First-principles data

When the hcp Ru(0001) / I4/mmm Pt2Si(112) junction (listed from the bottom up, matched at 15:4 surface cells, strained by up to 1.9%, close-packed rows parallel) is calculated with r²SCAN (remark: an idealized interface), the Bader charge transfer per unit area, bottom Ru (positive when this Ru donates electrons) is 0.8 e/nm² and the net Bader charge per area of the upper Pt2Si is -0.8 e/nm².

When the hcp Ru(0001) / 3 atomic planes of Ta-terminated rock-salt TaN(111) / CsCl-type RuAl(110) junction (listed from the bottom up, matched at 21:16:11 surface cells, strained by up to 2.7%, each crystal's close-packed rows turned from the last one's by 11° then 11°) is calculated with r²SCAN (remark: an idealized interface), the Bader charge transfer per unit area, bottom Ru (positive when this Ru donates electrons) is -5.9 e/nm², the TaN net Bader charge per unit interface area is 9.6 e/nm² and the net Bader charge per area of the upper RuAl is -3.7 e/nm².

When the hcp Ru(0001) / C40 TaSi2(0001) junction (listed from the bottom up, matched at 3:1 surface cells, strained by up to 1%, close-packed rows parallel) is calculated with r²SCAN (remark: an idealized interface), the Bader charge transfer per unit area, bottom Ru (positive when this Ru donates electrons) is -4.6 e/nm² and the net Bader charge per area of the upper TaSi2 is 4.6 e/nm².

When the hcp Ru(0001) / 4 atomic planes of bcc Ta(110) / fcc Rh(111) junction (listed from the bottom up, matched at 11:9:11 surface cells, strained by up to 0.3%, each crystal's close-packed rows turned from the last one's by 5° then 5°) is calculated with r²SCAN (remark: an idealized interface), the Bader charge transfer per unit area, bottom Ru (positive when this Ru donates electrons) is -5.3 e/nm², the Q_Bader/A of the Ta is 11.6 e/nm² and the net Bader charge per unit area of the upper Rh is -6.4 e/nm².

When Ru(0001)/TaN(111)(3 atomic planes, Ta-terminated, rock salt)/Ru(0001), with hcp Ru on both sides (listed from the bottom up, matched at 4:3:4 surface cells, strained by up to 0.3%, each crystal's close-packed rows turned from the last one's by 30° then 30°) is calculated with r²SCAN (remark: an idealized interface), the Bader charge transfer per unit area, bottom Ru (positive when this Ru donates electrons) is -5.9 e/nm², the TaN net Bader charge per unit interface area is 11.8 e/nm² and the net Bader charge per unit area of the upper Ru is -5.9 e/nm².